At the HSE06 on r²SCAN geometries level, an O atom (bonded to 1 In and 2 Ga at 1.81 to 2.22 Å) in low-density a-InGaZnO<sub>4</sub> (ρ = 4.75 g/cm³) (non-defective cell, melt-quench realization 2) (remark: such values missed their lab check; a learned potential made the glass) shows an oxygen-17 quadrupolar coupling C_Q of 5.63 MHz.